Within DFT-r2SCAN, tetragonal (P42/nmc) HfO2 with Ce on 12.5% of the cation sites (clamped to the polar phase's (001) plane at -2% biaxial strain, in its own lowest orientation, one quasi-random Hf28Ce4O64 cell) (remark: the same calculation in r2SCAN+rVV10 missed its lab check; the tetragonal cell is distorted, and is tetragonal only on average; the cell is held, and may deform if free) is found to have a mean static dielectric constant at fixed strain of 29.7, a static relative permittivity perpendicular to the film (constant strain, fourfold axis normal to the film) of 20.4, a smallest principal static relative permittivity, strain-clamped of 20.3, an intermediate principal value of the clamped static dielectric tensor of 32.2 and a maximum principal value of the clamped static dielectric tensor (constant strain) of 36.5.
Within harmonic transition-state theory on r2SCAN+rVV10//rev-vdW-DF2, the reaction Rh(MeCp)(chd)* → Rh(cyclo[CH2CHCHCHCHCH])(MeCp)* + H* on Rh(211) precovered with 7.9 O per nm² (1.78 nm² cell, chd: 1,3-cyclohexadiene) (remark: the same calculation in rev-vdW-DF2 missed its lab check on clean surfaces' barriers; the surface itself rearranges; the layer rearranges into a higher form than its reference, and a lower one may exist; the slab's lower magnetic state isn't used; may be too fast, as any rise to the separated fragments isn't counted) is found to have a log10 of the reactive sticking coefficient at 300 °C, neglecting site blocking by the layer of 0.0.
Within HSE06 ΔSCF on r2SCAN+rVV10 geometries, a surface Si atom (bonded to Si and Ge, and to F and N of the adsorbate; 0.4 Å below the adsorbate-free surface's top heavy atom) beside reacted NF3 (split into FN (on Ge and Si), F (on Si) and F (on Ge)) on bare Si0.5Ge0.5(100), with buckled dimers (p(2×2)) (coverage 0.82 per nm²) (remark: one random arrangement of the alloy; other products may be lower) is found to have a Si 2p3/2 BE (vs. E$_{vac}$ of the adsorbate-free surface, one-point calibration to experiment) of 105.53 eV and a Si 2p3/2 binding energy shift relative to the substrate peak of 1.31 eV.
Within rev-vdW-DF2, outward hopping of atomic N at the Pt(111) facet (the most weakly bound atom of an adsorbed layer of 10.6 N atoms/nm² (5 per cell), with the others left on the surface, from its most stable site 2.15 to 4.3 Å deep to that up to 2.15 Å deep) (remark: not checked against measurements) is found to have an effective barrier for the overall process, ZPE not included of 1.77 eV, a barrier zero-point correction ΔZPE of -0.06 eV and a ν$_{0}$(300 °C) of 1.2e+13 s⁻¹.
the reaction chd* → cyclo[CH2CHCHCHCHCH]* + H* on Ru(0001) precovered with 1.9 (Cp) per nm² (1.59 nm² cell, chd: 1,3-cyclohexadiene) was studied in harmonic transition-state theory on optB88-vdW//rev-vdW-DF2 (remark: the same calculation in rev-vdW-DF2 missed its lab check on clean surfaces' barriers; any barrier to entering the layer is left out; may be too fast, as any rise to the separated fragments isn't counted), where its log10 of the reactive sticking coefficient at 300 °C, neglecting site blocking by the layer equals 0.0.
Within harmonic transition-state theory on RPBE//rev-vdW-DF2, acetylacetonate loss Ir(acac)(CO)$_{2}$* → Ir(CO)$_{2}$* + acac* over Ir(211) carrying a preadsorbed O layer of 7.7 per nm² (1.82 nm² cell, acac: acetylacetonate) (remark: may be too fast, as any rise to the separated fragments isn't counted) is found to have a log10 of the reactive sticking coefficient at 300 °C, neglecting site blocking by the layer of -28.0.
Within r2SCAN ΔSCF on r2SCAN+rVV10 geometries, a C atom (bonded to 3 H and N) of intact adsorbed HNEtMe on bare TiN(100) (coverage 0.86 per nm²) (remark: its lab check passed, but had no case like this; the hole is probably overscreened in this small cell) is found to have a binding energy of the C 1s photoemission line (zero at the Fermi level, calibrated using one measured line) of 287.15 eV.
Within r2SCAN+rVV10//rev-vdW-DF2, the reaction dmap* → CH3N(CH3)CH2C(CH3)O* + H* on Al-terminated NiAl(100) (dmap: 1-dimethylamino-2-propoxide) (remark: the same calculation in rev-vdW-DF2 missed its lab check; the barrier may be too low, as DFT didn't follow the whole path) is found to have a reaction barrier measured from the adsorbed reactant of 1.00 eV.
The etch step (*Ge)2GeF2 + HCl(g) → (*Ge)GeClF2 + *GeH (HCl breaking the Ge-Ge back bond; once the site has reacted with 1 HF) on Ge(111) with a single hydrogen atom chemisorbed on each first-layer germanium atom (1.25 nm² cell) was studied in transition-state theory on rev-vdW-DF2//r2SCAN+rVV10 (remark: r2SCAN+rVV10 missed its lab check on barriers), where its log10 of the elementary-step rate per free surface site in s⁻¹ from the gas at p = 1 Torr and T = 25 °C equals -17.2, its log10 of the elementary-step rate per free surface site in s⁻¹ from the gas at p = 1 Torr and T = 250 °C equals -8.6, its log10 of the elementary-step rate per free surface site in s⁻¹ from the gas at p = 1 Torr and T = 600 °C equals -3.9, its log10(k/s⁻¹) for barrier crossing from the adsorbed state at 25 °C equals -12.2, its log10(k/s⁻¹) for barrier crossing from the adsorbed state at 250 °C equals -1.8 and its log10(k/s⁻¹) for barrier crossing from the adsorbed state at 600 °C equals 3.8.
Within DD-PBE0 on HSE06 geometries, manganese substituting for aluminum in aluminium nitride (charge +2, spin 1, about C3v symmetry) is found to have a net unpaired spin on all aluminum atoms combined of 0.08 electrons, a net unpaired spin on all manganese atoms combined of 2.17 electrons and a net unpaired spin on all nitrogen atoms combined of -0.25 electrons.
Copper substituting for aluminum in ordered Ga$_{0.875}$Al$_{0.125}$As in No. 216 (an ordered alloy, with the pure elements as reservoirs) was studied in rev-vdW-DF2 with HSE06 band edges (remark: not checked against measurements), where its formation energy with the Fermi level at midgap equals 1.74 eV and its most stable charge state with the Fermi level at midgap equals -2 e.
F on O's site next to W on Hf's site in HfZrO4 in Pc (polar orthorhombic phase, Hf and Zr in alternate (001) planes, charge -1, spin 1, on the O site with 2 Hf and 1 Zr at a mean 2.11 Å, about C1 symmetry, nucleus: Zr with 7 O at 2.07 to 2.34 Å and 1 W at 2.81 Å, 2.81 Å from the atom with the most spin) was studied in DD-PBE0 on HSE06 geometries (remark: hardly checked against measurements for such a metal; the isotropic part lacks core polarization), where its ⁹¹Zr anisotropic hyperfine coupling constant b (A∥ = a + 2b) equals 1.66 MHz.
HfO$_{2}$:(Ca,W) in the polar Pca2₁ phase, on 3.12% and 3.12% of cation sites respectively (stress-free, one quasi-random Hf30CaWO64 cell, lowest unconstrained path found for polarization reversal in 32 formula units) was studied in HSE06 on r2SCAN+rVV10 geometries, where its calculated bandgap (at the transition state) equals 4.28 eV.
A free-standing 4.8 nm thick (110) film of CuAl2 in I4/mcm (45 atomic layers, both faces Al-terminated and cut 1.35 Å above the next Al layer, 300 K, current along [001]) was studied in DFT-r2SCAN (remark: not checked against measurements), where its ballistic conductance per width G/W at -0.2 eV relative to the Fermi level equals 49.8 G₀/nm, its ballistic conductance per width G/W at -0.1 eV relative to the Fermi level equals 51.5 G₀/nm, its ballistic conductance per width G/W at +0.1 eV relative to the Fermi level equals 53.2 G₀/nm and its ballistic conductance per width G/W at +0.2 eV relative to the Fermi level equals 52.6 G₀/nm.
N on O's site next to interstitial Ga in β-Ga2O3 in C2/m (charge +1, spin 1/2, on the O site with 3 Ga at a mean 1.87 Å, about Cs symmetry, nucleus: Ga with 4 O at 1.85 to 2.14 Å and 1 Ga at 2.52 Å, part of the defect, 2.52 Å from the atom with the most spin) was studied in DFT-HSE06 (remark: this charge is never the stable one; the isotropic part lacks core polarization), where its isotropic hf interaction constant a of ⁶⁹Ga equals 1182 MHz and its dipolar hyperfine coupling T(⁶⁹Ga) (A∥ = A$_{iso}$ + 2T) equals 55.2 MHz.
Within r2SCAN on HSE06 geometries, the silicon–vacancy complex (Si$_\text{As}$–Va$_\text{As}$) in gallium monoarsenide (charge -1, spin 1/2, about C1 symmetry, nucleus: Ga with 4 As at 2.45 to 2.46 Å, 4.13 Å from the atom with the most spin) (remark: this charge is never the stable one; the isotropic part lacks core polarization; in a test radical the isotropic part was over 25% off the all-electron value) is found to have an isotropic hf interaction constant a of ⁶⁹Ga of 150 MHz and a dipolar hyperfine coupling T(⁶⁹Ga) (A∥ = A$_{iso}$ + 2T) of 6.50 MHz.
The sodium–vacancy complex (Na$_\text{Zn}$–Va$_\text{S}$) in sphalerite (zinc monosulfide) (charge -1, atom: Na with 3 S at 2.63 Å and 3 Zn at 3.15 to 3.16 Å, part of the defect) was studied in HSE06 ΔSCF on r2SCAN geometries (remark: such values missed their lab check, which had only other elements), where its Na 1s core-level binding energy shift relative to substitutional Na on the Zn site in charge state -1 equals 0.83 eV.
Within DFT-HSE06, the sulfur–zirconium complex (S$_\text{O}$–Zr$_\text{Hf}$) in baddeleyite-type hafnium(IV) oxide (in its lowest form at each charge) (remark: the supercell may bias an open shell's anisotropy; its two charges lie on unlike sites or axes; not checked against measurements) is found to have an ε(0/-1) − E$_{VBM}$ at ΔV/V = -1.5% (hydrostatic) of 5.347 eV, an ε(0/-1) − E$_{VBM}$ at ΔV/V = +1.5% (hydrostatic) of 5.250 eV, a defect level E(0/-1) − E$_{v}$, (001) biaxial strain of -2% of 5.381 eV, a defect level E(0/-1) − E$_{v}$, (001) biaxial strain of +2% of 5.225 eV, a thermodynamic transition level ε(0/-1) relative to the valence band maximum, uniaxial stress along [100] giving -1% strain of 5.344 eV and a thermodynamic transition level ε(0/-1) relative to the valence band maximum, uniaxial stress along [100] giving +1% strain of 5.236 eV.
Within DFT-HSE06, a Si dangling bond (backed by three Si, a model of the Pb1 centre) near the interface of SiO$_{2}$ on (001)-oriented Si (structure model 3) (1.0 Å into the Si from interface 1, total charge -1, reaction: Si-H → H in one of that atom's back bonds) (remark: one path at one site in one model; a carrier stays in the bands, so the reacting atoms have another charge; this method missed its lab check) is found to have a forward energy barrier of 1.96 eV, a reverse energy barrier of 0.05 eV and a ΔE = E$_{final}$ − E$_{initial}$ of 1.91 eV.
Within optB86b-vdW on r2SCAN geometries, a neutral vacant titanium site in titanium disilicide in No. 63 (remark: not checked against measurements) is found to have a formation energy relative to bulk Ti of 2.79 eV.
Within DFT-r2SCAN, a fluorine interstitial in rhenium in No. 194 (most stable site, F next to 4 Re, F taken from F2 gas) (remark: not checked against measurements) is found to have a dissolution energy neglecting zero-point vibrations of 1.75 eV and a zero-point-corrected energy of solution ΔE$_{sol}$ of 1.82 eV.
Within HSE06 on r2SCAN geometries, 3C-SiC (space group F-43m) doped with 1.5×10²¹ cm⁻³ Cd occupying 3.12% of the Si sites (periodic array of neutral dopants, at the undoped r2SCAN lattice, no spin-orbit coupling) (remark: not checked against measurements; the valence band edge is ill-defined) is found to have a calculated centre of gravity of the lowest minority-spin impurity band in the gap above the valence-band edge of 0.55 eV, a calculated bottom of the lowest in-gap impurity band (minority spin) above the VBM of 0.48 eV, a calculated upper edge of the lowest impurity band for minority spin in the forbidden gap relative to the valence-band top of 1.17 eV, a lowest in-gap impurity-band occupancy (minority spin) of 100 %, a Cd character of the lowest minority spin in-gap impurity band of 22 % and a proportion of the lowest in-gap impurity band localised on the neighbours of Cd (minority spin) of 43 %.
Within HISS, interstitial O near the HfO$_{2}$/Ge(001) interface (1.1 Å into the Ge from interface 1, the upper (001) face of Ge against HfO2, bonded to 2 Ge at charge +2, bonded to 1 Ge + 1 Hf at charge -2, Fermi level at the VBM of Ge, against O2 molecules) (remark: one site in one model; includes a wider rearrangement of the stack; its rebonding leaves an atom further out short of a bond; not converged with the cell's size; its depth differs with its charge; not checked against measurements) is found to have a defect formation energy in charge state -1 of -0.62 eV and a defect formation energy in charge state -2 of 0.05 eV.
Within G0W0@ωB97X-D3(BJ)//ωB97X-D3(BJ), gaseous InMe2(NiPr2) (name: (diisopropylamido)dimethylindium) is found to have a binding energy of occupied level 1, counted from the highest, with levels of like energy grouped of 7.5 eV.